Calculated properties

PBEsol predicts that In2Al3As5 (R3m) has a conduction-band effective mass of 0.06 m_e. r2SCAN+D3(BJ) predicts that a 2D form of Sn2S3Se (Cm) (1 monolayer) (remark: doubtful) has a conduction-band effective mass of 0.36 m_e.